Formula  Space group  System  Method  Remark  Result
tungsten (W)  No. 229  in shear on (001) along [100], other stresses relaxed  DFT-PBEsol  the same calculation in r2SCAN missed its lab check  theoretical shear strength at the first true-stress peak 29.3 GPa
Ge-substituted anatase TiO2 (3 Ge on Ti sites per 8 formula units)  -  one quasi-random cell, stress-free, space group P2, the ideal anatase cell's axes a ≤ b, single domain at 0 K and fixed strain  DFT-PBEsol  the same calculation in r2SCAN+rVV10 missed its lab check  ΔD/(ε0 ΔE) along b between E = ±1 MV/cm 28.3; polarization change ΔP along b under a field of 1 MV/cm applied in the stiffer sense 2.41 μC/cm2; charged energy density for a b-axis field of 1 MV/cm with the dielectrically stiffer polarity 1.20 J/cm³; induced polarisation along the b axis at 1 MV/cm (softer polarity) 2.42 μC/cm2; charged energy density for a b-axis field of 1 MV/cm with the dielectrically softer polarity 1.21 J/cm³
ruthenium (Ru)  No. 194  in uniaxial strain normal to (11-20), lateral lattice held  DFT (r2SCAN)  -  true stress in tension at 1.2% strain 6.84 GPa; true stress in tension at 3% strain 15.8 GPa; true stress in tension at 6% strain 27.5 GPa; true stress in tension at 9% strain 35.7 GPa
Al2Sc  No. 227  single Sc self-diffusion hop by the vacancy mechanism, 3.27 Å jump with fractional vector 0.25, 0.25, 0.25  DFT (r2SCAN)  not checked against measurements  forward hop barrier 0.94 eV
gaseous SiH(NH2)  -  name: amidohydridosilicon  ωB97M-V//ωB97X-D3(BJ)  not checked against measurements  vertical ionisation energy (VIE) 8.84 eV; adiabatic IP 8.48 eV
hydroxylated monoclinic HfO2(-111) surface with terminal and bridging OH densities of 2.3 and 2.3 nm⁻², respectively  -  reaction O-Hf(NMe2)3* → O-HfH(NMe2)2* + MeN=CH2 (β-hydride elimination; following O-H* + Hf(NMe2)4 → O-Hf(NMe2)3* + HNMe2; the grafted Hf is bonded to two O of the surface), 1.31 nm² cell  RPBE//r2SCAN+rVV10  not checked against measurements  reaction energy to the separated products 1.80 eV; reaction energy to the separated products at the best site found 1.02 eV; reaction energy with products still adsorbed 1.88 eV; E_des of the gaseous product -0.08 eV
C impurity at the Sigma 3 (111) symmetric tilt boundary about [1-10] in bcc Mo  -  one solute atom per 0.69 nm²  DFT-PBEsol  only its sign in r2SCAN was checked against measurements  change in Griffith work of interfacial separation per solute atom (Rice-Wang, negative if embrittling), solute at the energetically preferred site on either fracture surface 1.01 eV
4H-silicon carbide  No. 186  hydrogen at an interstitial site paired with antisite carbon on the silicon sublattice, 4H polytype, charge 0, Cs symmetry, local vibrational mode: the 3rd highest of 5, a bend or wag of H across its bond to C  HSE06 at r2SCAN's lattice  -  harmonic wavenumber 1012 cm⁻¹
a-SiO2-coated a-InGaZnO4 (model structure 2)  -  added Mg atom (bonded to 5 O at 1.98 to 2.45 Å; 4.0 Å into the amorphous InGaZnO4 from the interface) at Mg on Ga's site with added H (charge 0; 4.3 Å into the amorphous InGaZnO4 from the interface) in a stack  HSE06 ΔSCF  atoms' shifts narrowly missed their lab check; one small model of the interface  Mg 2p peak position (binding energy, amorphous InGaZnO4 VBM at zero, calibrated to one experimental peak) 47.14 eV
wurtzite gallium nitride  No. 186  substitutional gold impurity at the gallium site, with the pure elements as reservoirs  r2SCAN with HSE06 band edges  not checked against measurements  ΔHf (EF = E_VBM + Eg/2) 6.47 eV; thermodynamically stable charge state at EF = E_VBM + Eg/2 0.00 e
OsAl  No. 221  nitrogen at an interstitial site  DFT-PBEsol  not checked against measurements  formation energy above that of the most favorable N site, at the Os-rich extreme where the formation energy of a native defect falls to zero 0.00 eV; formation energy above that of the most favorable N site, at the Al-rich extreme where the formation energy of a native defect falls to zero 0.00 eV; ΔEf relative to the most stable N site (midpoint chemical potentials) 0.00 eV
amorphous multicomponent oxide with In, Ga and Zn cations in a mole ratio of 1:3:6  -  O vacancy holding one H (charge 0; as H on metal; the missing O was bonded to 2 Ga and 1 Zn; nearest metals Ga at 1.8 Å, Zn at 2.0 Å, Ga at 2.4 Å, Zn at 2.5 Å and Zn at 3.1 Å)  DFT (r2SCAN)  not checked against measurements; a learned potential made the glass; it may ionize in a larger cell; this form is never the stable one in HSE06  RMS field spread σB of the whole In, Ga and H EPR hyperfine pattern about its center of gravity 41.1 mT; standard deviation of the full EPR spectrum due to In, Ga and H hyperfine splittings excluding the largest-contributing nucleus 3.7 mT; unpaired-spin participation ratio relative to the cell size (about 150 atoms) 0.055
decomposition of SiH2N(CH3)2* into SiHN(CH3)2* and H* over Si/Ti-terminated TiSi2(131) in the C54 phase (lattice constants ordered a < b < c)  -  -  r2SCAN+rVV10//rev-vdW-DF2  the same calculation in rev-vdW-DF2 missed its lab check  Ea from the adsorbed reactant 0.86 eV
P_In near the interface of Al2O3 on InP(001) with In termination  -  0.9 Å into the InP from interface 1, the upper cation-terminated (001) face of InP against Al2O3, at a site bonded to 3 O + 2 P  DFT (r2SCAN)  one site in one model; a charge may be bound only by the small cell; the same calculation in HSE06 missed its lab check  effective electron correlation energy, U_eff, of the defect in charge state -1 -0.19 eV
isolated Au adatom on Al(111) at an A step (square microfacet)  -  -  DFT-PBEsol  the same calculation in r2SCAN+rVV10 missed its lab check on barriers  energy barrier for adatom hops across the upper terrace 0.103 eV; migration barrier along the step bottom, by hopping 0.483 eV; step-down diffusion barrier via the hopping mechanism, relative to the upper-edge site 0.289 eV; ES barrier for descent by hopping, E_saddle(step) − E_saddle(terrace) 0.142 eV; step-descent barrier by exchange, from the upper step edge 0.003 eV; step-edge (Ehrlich–Schwoebel) barrier for interlayer exchange, descent saddle minus terrace saddle -0.144 eV
β-silicon nitride  -  substitutional zinc impurity at the silicon site, charge 0, spin 1, about Cs symmetry, nucleus: N with 2 Si at 1.66 to 1.67 Å and 1 Zn at 1.89 Å, 3.17 Å from the atom with the most spin, mean of 2 alike  DD-PBE0 on HSE06 geometries  -  isotropic hyperfine parameter A_iso of ¹⁴N 1.60 MHz; nitrogen-14 anisotropic hyperfine parameter (A∥ − a)/2 1.00 MHz; ¹⁴N nuclear quadrupole coupling constant -1.53 MHz; Voronoi atomic spin population ρ 0.044 electrons